1. CsLiSO4 [#173]: PBEsol+D3 calculated bandgap energy 5.5 eV
2. Mg2Cu3O5 [#44]: MACE-MPA-0 (machine-learned potential) arithmetic mean of the Voigt and Reuss shear moduli 22.57 GPa, isotropic Young's modulus in the Voigt–Reuss–Hill (VRH) scheme 63.61 GPa, Poisson's ratio (Hill) 0.409, polycrystalline longitudinal elastic wave velocity vl 5.756 km s⁻¹, S-wave velocity of the polycrystalline material 2.257 km s⁻¹, ΘD (elastic) 333.0 K